Calculated properties

When trigonal Ge₅Te₂I₂ [P3̄m1] is calculated with r2SCAN+rVV10, the ρ_calc is 5.27 g/cm³, the crystal binding energy relative to isolated atoms is 3.16 eV per atom and the electronic DOS g(EF) is 0.091 per eV per atom.
When KCO3 [P-1] is calculated with r²SCAN, the ρ_calc is 2.11 g/cm³ and the crystal binding energy relative to isolated atoms is 4.93 eV per atom.